{"formula": "orthorhombic Ta3Ru", "sg": "Immm", "xc": "r2SCAN", "shear modulus [GPa]": 94.5, "Young's modulus [GPa]": 250, "Poisson ratio": 0.32, "density [g/cm³]": 15.9, "hydrostatic bulk modulus [GPa]": 238, "universal anisotropy index": 0.05}
{"formula": "CuPd3Te6", "sg": "R3", "xc": "r2SCAN", "bulk modulus [GPa]": 76}
{"formula": "monoclinic Y3Zn4Sn2", "sg": "C2/m", "xc": "r2SCAN", "electrons per atom (filled shells, Y 4d)": 2.4, "band centre from the Fermi level (filled shells, Y 4d) [eV]": -2.01, "electrons per atom (filled shells, Zn 3d)": 9.9, "band centre from the Fermi level (filled shells, Zn 3d) [eV]": -7.39, "electrons per atom (filled shells, Sn 5s)": 1.4, "band centre from the Fermi level (filled shells, Sn 5s) [eV]": -7.80}
{"formula": "monoclinic K2Pd2NpS4", "sg": "C2/m", "xc": "r2SCAN", "states at the Fermi level [per eV per atom]": 0.34}
{"formula": "triclinic Cs2Pd(SO4)2", "sg": "P-1", "xc": "r2SCAN", "nearest neighbours (S–O) [Å]": 1.45, "nearest neighbours (Pd–O) [Å]": 2.02, "nearest neighbours (Cs–O) [Å]": 3.02}
{"formula": "YbPa3O8", "sg": "Pm-3m", "xc": "HSE06", "calculated band gap [eV]": 0.00}
{"formula": "monoclinic NiPt3B2", "sg": "C2/m", "xc": "r2SCAN", "unscreened plasma energy of free electrons [eV]": 5.58, "least unscreened plasma energy over polarisations [eV]": 5.40, "lowest plasmon [eV]": 21.03, "plasmonic quality −ε1/ε2 at 633 nm": 0.25, "sunlight absorbed by an opaque piece [%]": 39, "daylight through a 10 nm film [%]": 28}
{"formula": "rhombohedral K2YGaCl6", "sg": "R3", "xc": "r2SCAN+rVV10", "hole mass (in the ab plane) [m_e]": 1.4, "hole mass (along c) [m_e]": 2.1}
{"formula": "orthorhombic NaNpO4", "sg": "Cmmm", "xc": "HSE06", "calculated band gap [eV]": 2.79}
{"formula": "orthorhombic SrPt2Ga5", "sg": "Immm", "xc": "r2SCAN", "volume [Å³ per atom]": 18.9}
{"formula": "trigonal Zr2CoCuSn2", "sg": "P3m1", "xc": "r2SCAN", "field gradient Vzz (Co) [×10²¹ V/m²]": 0.50, "field gradient's asymmetry (Co)": 0.46, "quadrupole coupling size (Co) [MHz]": 5.10, "highest NQR line (Co) [MHz]": 1.07, "field gradient Vzz (Cu) [×10²¹ V/m²]": 0.68, "field gradient's asymmetry (Cu)": 0.01}
{"formula": "Li2RuO4", "sg": "P4122", "xc": "r2SCAN", "plasma frequency [eV]": 0.63, "rms Fermi velocity [×10⁵ m/s]": 0.96, "resistivity times mean free path [×10⁻¹⁶ Ω m²]": 134, "lowest plasma frequency [eV]": 0.50, "highest plasma frequency [eV]": 0.82, "resistivity times mean free path along best axis [×10⁻¹⁶ Ω m²]": 85.7}
{"formula": "trigonal LiAgPdBr6", "sg": "P-31c", "xc": "r2SCAN+rVV10", "formation energy [eV per atom]": -0.65}
{"formula": "tetragonal ordered AuIn0.5Ga1.5", "sg": "P-4m2", "xc": "r2SCAN", "states at Fermi level with spin-orbit coupling [per eV per atom]": 0.30}
{"formula": "hexagonal Zr6Bi2P", "sg": "P-62m", "xc": "r2SCAN", "shear modulus [GPa]": 53.3, "Young's modulus [GPa]": 138, "Poisson ratio": 0.30, "density [g/cm³]": 8.31, "hydrostatic bulk modulus [GPa]": 113, "universal anisotropy index": 0.21}
{"formula": "trigonal YScTe2", "sg": "P-3m1", "xc": "r2SCAN+rVV10", "shear modulus [GPa]": 36.0, "Young's modulus [GPa]": 91.7, "Poisson ratio": 0.27, "density [g/cm³]": 5.91, "hydrostatic bulk modulus [GPa]": 65.6, "universal anisotropy index": 1.6}
{"formula": "tetragonal MoPd6Cu", "sg": "P4/mmm", "xc": "r2SCAN", "states at the Fermi level [per eV per atom]": 0.54}
{"formula": "CuIn2F8", "sg": "C2/m", "xc": "r2SCAN", "energy above hull [meV/atom]": 31, "cohesive energy [eV/atom]": 3.94, "density [g/cm³]": 5.33}
{"formula": "orthorhombic ZrNbMo14", "sg": "Cmmm", "xc": "r2SCAN", "permittivity at 633 nm (ε1)": -1.8, "permittivity at 633 nm (ε2)": 30}
{"formula": "orthorhombic BaGd2Se4", "sg": "Pnma", "xc": "HSE06", "calculated band gap [eV]": 2.08}
{"formula": "triclinic C10H5ClO3", "sg": "P-1", "xc": "r2SCAN+rVV10", "electrons per atom (filled shells, Cl 3p)": 5.0, "band centre from the valence band top (filled shells, Cl 3p) [eV]": -2.76}
{"formula": "monoclinic K2SiO2(NH2)2", "sg": "P21/c", "xc": "r2SCAN+SOC", "valence spin splitting [meV]": 0.00, "valence spin splitting coefficient α [eV Å]": 0.00, "conduction spin splitting [meV]": 0.00, "conduction spin splitting coefficient α [eV Å]": 0.00}
{"formula": "monoclinic Zn2FeTa2O8", "sg": "C2/c", "xc": "r2SCAN+U", "energy above hull [meV/atom]": 13, "density [g/cm³]": 7.60, "formation energy with spin-orbit coupling [eV/atom]": -2.496}
{"formula": "pyrochlore Er2V2O7", "xc": "HSE06", "remark": "4f levels left out", "calculated least direct gap [eV]": 2.41}